First-principles data

With HSE06, we obtain for Al on Zr's site next to F on O's site in HfZrO4 [Pc] (polar orthorhombic phase, Hf and Zr in alternate (001) planes, charge +1, spin 1/2, on the O site with 2 Hf and 1 Zr at a mean 2.11 Å, about C1 symmetry, nucleus: Zr with 7 O at 2.08 to 2.26 Å, 3.6 Å from the atom with the most spin) (remark: a lower, rearranged state exists; the isotropic part is numerically unsure by about 3 MHz; the isotropic part lacks core polarization) a ⁹¹Zr hyperfine interaction tensor eigenvalue closest to zero of 4.44 MHz, a zirconium-91 principal hyperfine coupling (intermediate in magnitude) of 5.29 MHz and an A(⁹¹Zr) principal value (largest in magnitude) of 5.44 MHz.
Calculations on the reaction PH3(g) → PH2* + H* (dissociative adsorption) at two atoms of one trimer (bare As and bare As) on clean InAs(111)B(2×2) slab (A = 1.92 nm² per surface cell) with transition-state theory on HSE06-D3(BJ)//r²SCAN+rVV10 (remark: r2SCAN+rVV10 missed its lab check on barriers) yield a base-10 logarithm of the per-site rate (s⁻¹, per free site) of barrier crossing from the gas at 1 Torr and 400 °C of -10.8, a base-10 logarithm of the per-site rate (s⁻¹, per free site) of barrier crossing from the gas at 1 Torr and 550 °C of -8.1, a base-10 logarithm of the per-site rate (s⁻¹, per free site) of barrier crossing from the gas at 1 Torr and 700 °C of -6.2, a log10[k(400 °C)/s⁻¹], starting from the adsorbed state of -4.8, a log10[k(550 °C)/s⁻¹], starting from the adsorbed state of -1.6 and a log10[k(700 °C)/s⁻¹], starting from the adsorbed state of 0.5.
Calculations on a Pt-for-Si substitution in Ti₃SiC₂ [P6₃/mmc, hexagonal] with r²SCAN (remark: not checked against measurements) yield a defect formation energy of dissolved Pt, chemical potentials fixed by bulk Pt and bulk Si of -0.13 eV.
With LAK on r²SCAN geometries, we obtain for an H atom (of a hydroxyl; nearest O at 0.996 and 1.65 Å; its O has Ga at 1.85 Å (which has 4 O), Zn at 1.97 Å (4 O)) at interstitial H (charge -1; as a hydroxyl; nearest metals Ga at 2.3 Å, Zn at 2.5 Å, Ga at 2.5 Å, Ga at 2.8 Å and Zn at 3.0 Å) in amorphous indium gallium zinc oxide with an atomic ratio of In:Ga:Zn = 1:1:2 (remark: such values missed their lab check, which had only other elements; a learned potential made the glass; metals trap two of the electrons, and in HSE06 such forms are almost never as stable as charge +1; includes a lasting rearrangement of the glass) a C_Q(²H) of 0.197 MHz and a ηQ of 0.12.
With HSE06 on r²SCAN+rVV10 geometries, we obtain for polar orthorhombic (Pca21) Hf₀.₅Zr₀.₅O₂ with Sc on 12.5% of the cation sites and compensating vacancies on 3.12% of the O sites ((001) film, +2% biaxial strain, Hf₁₄Zr₁₄Sc₄O₆₂ SQS cell, homogeneous polarization switching via the tetragonal phase) (remark: the tetragonal structure is distorted) a theoretical band gap (at the transition state) of 5.45 eV.
With HSE06, we obtain for H at an interstitial site in zinc-blende ZnS (μ_tot(q = 0) = 1 μB, μ_tot(q = -1) = 0 μB) (remark: one charge is never the lowest (negative U); such values missed their lab check) a PL FWHM (0 K, electron capture, initial charge 0) of 0.26 eV and a photoluminescence linewidth at 0 K for recombination of a valence-band hole with the defect in charge state -1 of 0.26 eV.
Calculations on an ordered monolayer of the phosphonic acid C8H19O3P (R-PO(OH)2 → RPO3H* + ½ H2, R = octyl) on clean rhenium (0001) surface (4.36 × 10¹⁴ molecules/cm², 2 per cell) with rev-vdW-DF2 yield a number of gauche torsions along the tails, Ng of 0 per cell, an average number of bonds anchoring the adsorbate to the surface of 3 per molecule and an average length of the bonds between the molecule's oxygen and surface rhenium of 2.29 angstrom.
With rev-vdW-DF2//r²SCAN+rVV10, we obtain for aniline adsorbed on amorphous Si3N4 with 4.3 F and 4.3 NH per nm² (coverage 0.86 per nm², intact) (remark: not checked against measurements; one small patch, and a learned potential made the glass; the surface is metastable, as it has a lower form) an adsorption energy E_ads (negative = exothermic) of -0.84 eV.